DFT results

According to PET-OMAD-S+D3(BJ) (machine-learned potential), ZrI4 (zirconium tetraiodide) [C2/c, No. 15] (biaxial ε_∥ = -2.25%, (001) plane) has a strain energy E_s of 4.725 meV per atom and a mean in-plane stress σ_∥ (positive = tensile) of -1.061 GPa.
According to PBEsol, the hafnium zirconium carbide Hf2Zr3C5 [R-3m, No. 166] has a near-Fermi-level density of states (DOS, window half-width ≈ 0.2 eV) of 0.149 states/eV per atom.